{"compound": "Ta6Pd7", "space_group": "R-3m", "method": "N12", "formation enthalpy [eV atom⁻¹]": -0.11}
{"compound": "GaSiTe3", "space_group": "C2/m", "method": "rev-vdW-DF2", "formation enthalpy [eV atom⁻¹]": -0.12}
{"compound": "ZrWSe2Te2", "space_group": "P-3m1", "method": "HSE06", "remark": "doubtful: it includes the strain energy of another functional's geometry", "formation enthalpy [eV atom⁻¹]": -0.52}
{"compound": "Sc2FeAl4Si2", "space_group": "I4/mmm", "method": "r2SCAN", "formation enthalpy [eV atom⁻¹]": -0.48}
{"compound": "WTa2S4Se2", "space_group": "P-6m2", "method": "r2SCAN+D3(BJ)", "formation enthalpy [eV atom⁻¹]": -1.04}
{"compound": "SrSbAsO6", "space_group": "P312", "method": "PBEsol", "formation enthalpy [eV atom⁻¹]": -1.94}
{"compound": "ordered Mg0.5Zn0.5O", "space_group": "I4_1/amd", "method": "LDA", "remark": "doubtful: it includes the strain energy of another functional's geometry", "formation enthalpy [eV atom⁻¹]": -2.42}
{"compound": "ThRhAs", "space_group": "F-43m", "method": "PBEsol", "formation enthalpy [eV atom⁻¹]": -1.03}
{"compound": "Hf2ZrNbO8", "space_group": "C2/m", "method": "MS2", "remark": "doubtful: it includes the strain energy of another functional's geometry", "formation enthalpy [eV atom⁻¹]": -3.36}
{"compound": "Ni3Cu2", "space_group": "R-3m", "method": "RPA@PBEsol", "remark": "doubtful: it includes the strain energy of another functional's geometry", "formation enthalpy [eV atom⁻¹]": -0.02}
{"compound": "Li2BiSbS2Cl4", "space_group": "Amm2", "method": "r2SCAN", "remark": "doubtful: it includes the strain energy of another functional's geometry", "formation enthalpy [eV atom⁻¹]": -1.21}
{"compound": "MgHg2S3", "space_group": "P-3m1", "method": "PET-OMAD-S (machine-learned potential)", "formation enthalpy [eV atom⁻¹]": -0.50}